Calculated properties

According to r2SCAN, tetragonal HfV₃P₂ (I4mm, no. 107) ((110) in-plane biaxial strain of -0.75%) has an average volume per atom of 13.8 Å3/atom.
At the rVV10 level, trigonal Hf₃S₂Se₂Te₂ (P3m1, no. 156) shows an average volume per atom of 26.5 Å3/atom.